BaIrBr6 [R-3m]
functional: HSE06 hybrid DFT
calculated Eg: 0.00 eV

Ba₂Cu₂CoO₂S₂ [I4/mmm], at 3 GPa
functional: HSE06 hybrid DFT
calculated Eg: 0.00 eV

Ca₂Cu₂In [Immm]
functional: HSEsol
calculated Eg: 0.00 eV

NaAgCdSnS₄ [I-4], at the lattice parameters of NaAgZnSnS₄
functional: DD-r2SCANH+SOC
calculated Eg: 2.67 eV